First-principles data

DFT (r2SCAN) run on ordered CuGa2PSe1.5S0.5 (space group C2) finished: polycrystalline transverse sound velocity = 2.836 km s⁻¹, Debye temperature from elastic constants = 342.6 K
MACE-MPA-0 (machine-learned potential) run on NaLi3PtO4 (space group Cm) finished: polycrystalline transverse sound velocity = 2.215 km s⁻¹, Debye temperature from elastic constants = 321.8 K
DFT (PBEsol) run on CaZnP (space group C2/m) finished: polycrystalline transverse sound velocity = 2.934 km s⁻¹, Debye temperature from elastic constants = 355.6 K
MACE-MPA-0 (machine-learned potential) run on CoCu3Sn6 (space group P3m1) finished: polycrystalline transverse sound velocity = 1.805 km s⁻¹, Debye temperature from elastic constants = 220.0 K
DFT (PBEsol) run on RbAgS3 (space group C2/c) finished: polycrystalline transverse sound velocity = 1.319 km s⁻¹, Debye temperature from elastic constants = 149.2 K
PET-OMat-S (machine-learned potential) run on ScV3Ir12 (space group Im-3m) finished: polycrystalline transverse sound velocity = 3.163 km s⁻¹, Debye temperature from elastic constants = 429.2 K
MACE-MPA-0 (machine-learned potential) run on MgCdHgZnS4 (space group I-4) finished: polycrystalline transverse sound velocity = 2.070 km s⁻¹, Debye temperature from elastic constants = 240.1 K
PET-OMat-S (machine-learned potential) run on Fe4Co4SiGe3 (space group Pm) finished: polycrystalline transverse sound velocity = 2.646 km s⁻¹, Debye temperature from elastic constants = 389.9 K
PET-MAD-S 1.6 (machine-learned potential) run on FrK2Ag2AuBi2 (space group C2/m) finished: polycrystalline transverse sound velocity = 1.228 km s⁻¹, Debye temperature from elastic constants = 124.6 K
DFT (PBEsol) run on Li5Y3 (space group Amm2) finished: polycrystalline transverse sound velocity = 2.327 km s⁻¹, Debye temperature from elastic constants = 266.2 K
EAM (force field) run on ordered Zr2.5Ti1.5CoAg3 (space group I4mm) finished: polycrystalline transverse sound velocity = 2.031 km s⁻¹, Debye temperature from elastic constants = 258.9 K
DFT (PBEsol) run on Ag2SiO3 (space group Pmmn) finished: polycrystalline transverse sound velocity = 2.171 km s⁻¹, Debye temperature from elastic constants = 313.7 K
PET-OMAD-S (machine-learned potential) run on In2Ga3BAs6 (space group Pm) finished: polycrystalline transverse sound velocity = 2.495 km s⁻¹, Debye temperature from elastic constants = 292.0 K
AM05 run on ordered PbSi0.5Ge0.5O3 (space group Fm-3m) finished: polycrystalline transverse sound velocity = 3.633 km s⁻¹, Debye temperature from elastic constants = 544.9 K
PBE0-1/3 run on Ba6Au3Sb2As (space group Immm) finished: polycrystalline transverse sound velocity = 1.729 km s⁻¹, Debye temperature from elastic constants = 176.2 K
Stillinger-Weber (force field) run on CdHg5S2Se4 (space group P1) finished: polycrystalline transverse sound velocity = 1.713 km s⁻¹, Debye temperature from elastic constants = 190.4 K
DFT (PBEsol) run on Sc2TaB2 (space group C2/c) finished: polycrystalline transverse sound velocity = 2.988 km s⁻¹, Debye temperature from elastic constants = 394.9 K
DFT (PBEsol) run on Sr6N2BiSb (space group Fm-3m) finished: polycrystalline transverse sound velocity = 2.757 km s⁻¹, Debye temperature from elastic constants = 299.5 K
DFT (PBEsol) run on MgTl2Cl4 (space group C2/m) finished: polycrystalline transverse sound velocity = 1.417 km s⁻¹, Debye temperature from elastic constants = 158.5 K
EAM (force field) run on Fe2Pd2Ni3Pt3 (space group P1) finished: polycrystalline transverse sound velocity = 1.923 km s⁻¹, Debye temperature from elastic constants = 276.5 K
MACE-MPA-0 (machine-learned potential) run on Mn6Fe3Co2Ni (space group Cm) finished: polycrystalline transverse sound velocity = 3.417 km s⁻¹, Debye temperature from elastic constants = 514.3 K
PET-MAD-S 1.6 (machine-learned potential) run on Cu3AgAl3 (space group P1) finished: polycrystalline transverse sound velocity = 2.075 km s⁻¹, Debye temperature from elastic constants = 290.6 K
DFT (PBEsol) run on ordered AlP0.25As0.25Sb0.5 (space group P3m1) finished: polycrystalline transverse sound velocity = 2.948 km s⁻¹, Debye temperature from elastic constants = 333.4 K
PET-OMAD-S (machine-learned potential) run on Cd4Pt4Si3Ge (space group Pm) (remark: doubtful: it relaxed to a cell whose proportions differ from the given one's by over 8%) finished: polycrystalline transverse sound velocity = 1.583 km s⁻¹, Debye temperature from elastic constants = 208.6 K